First-principles data

| formula | symmetry | functional | remark | highest phonon wavenumber at q = 0 (without LO–TO splitting) [1/cm] |
|---|---|---|---|---|
| NiAgIn | P3m1 | SevenNet-l3i5 (machine-learned potential) | without LO-TO splitting | 251 |